{"compound": "single Mn adatom at an A step (with a square microfacet) of Ru(0001)", "method": "RPBE", "remark": "the same calculation in r2SCAN+rVV10 missed its lab check on barriers", "activation energy for adatom hopping on the upper terrace [eV]": 0.139, "step-edge diffusion barrier (hopping along the step's foot) [eV]": 0.464, "hopping barrier for interlayer transport down the step, measured from the upper-edge site [eV]": 0.383, "Ehrlich-Schwoebel (ES) barrier, hopping mechanism, as descent saddle minus terrace saddle [eV]": 0.423, "exchange barrier for interlayer transport down the step, measured from the upper-edge site [eV]": 0.699, "Schwoebel barrier for exchange at the step edge (descent saddle less terrace saddle) [eV]": 0.739}
{"compound": "isolated Co atom adsorbed at the B-type ledge of Zr(0001) (triangular microfacet geometry)", "method": "RPBE", "remark": "the same calculation in r2SCAN+rVV10 missed its lab check on barriers; the program warned about an electronic state; functionals disagree on its spin; the slab's magnetism may be an artefact", "activation energy for adatom hopping on the upper terrace [eV]": 0.282, "step-edge diffusion barrier (hopping along the step's foot) [eV]": 0.054, "hopping barrier for interlayer transport down the step, measured from the upper-edge site [eV]": 1.329, "Ehrlich-Schwoebel (ES) barrier, hopping mechanism, as descent saddle minus terrace saddle [eV]": 0.966, "exchange barrier for interlayer transport down the step, measured from the upper-edge site [eV]": 0.317, "Schwoebel barrier for exchange at the step edge (descent saddle less terrace saddle) [eV]": -0.047}
{"compound": "single Mn adatom at an A step (with a square microfacet) of Au(111)", "method": "RPBE", "remark": "the same calculation in r2SCAN+rVV10 missed its lab check on barriers", "activation energy for adatom hopping on the upper terrace [eV]": 0.099, "step-edge diffusion barrier (hopping along the step's foot) [eV]": 0.495, "hopping barrier for interlayer transport down the step, measured from the upper-edge site [eV]": 0.345, "Ehrlich-Schwoebel (ES) barrier, hopping mechanism, as descent saddle minus terrace saddle [eV]": 0.209, "exchange barrier for interlayer transport down the step, measured from the upper-edge site [eV]": 0.002, "Schwoebel barrier for exchange at the step edge (descent saddle less terrace saddle) [eV]": -0.134}
{"compound": "isolated Bi atom adsorbed at the B-type ledge of Ag(111) (triangular microfacet geometry)", "method": "RPBE", "remark": "the same calculation in r2SCAN+rVV10 missed its lab check on barriers", "activation energy for adatom hopping on the upper terrace [eV]": 0.027, "step-edge diffusion barrier (hopping along the step's foot) [eV]": 0.327, "hopping barrier for interlayer transport down the step, measured from the upper-edge site [eV]": 0.597, "Ehrlich-Schwoebel (ES) barrier, hopping mechanism, as descent saddle minus terrace saddle [eV]": 0.520, "exchange barrier for interlayer transport down the step, measured from the upper-edge site [eV]": 0.008, "Schwoebel barrier for exchange at the step edge (descent saddle less terrace saddle) [eV]": -0.070}
{"compound": "single Sn adatom at an A step (with a square microfacet) of Rh(111)", "method": "RPBE", "remark": "the same calculation in r2SCAN+rVV10 missed its lab check on barriers", "activation energy for adatom hopping on the upper terrace [eV]": 0.114, "step-edge diffusion barrier (hopping along the step's foot) [eV]": 0.404, "hopping barrier for interlayer transport down the step, measured from the upper-edge site [eV]": 0.382, "Ehrlich-Schwoebel (ES) barrier, hopping mechanism, as descent saddle minus terrace saddle [eV]": 0.333, "exchange barrier for interlayer transport down the step, measured from the upper-edge site [eV]": 0.689, "Schwoebel barrier for exchange at the step edge (descent saddle less terrace saddle) [eV]": 0.639}